DFT results

formula & symmetry & theory & average volume per atom [Å3/atom] \\
\hline
BiNa2KF6 & No. 146 & r²SCAN+rVV10 & 15.4 \\
RuAuF6 & No. 2 & r2SCAN meta-GGA & 14.3 \\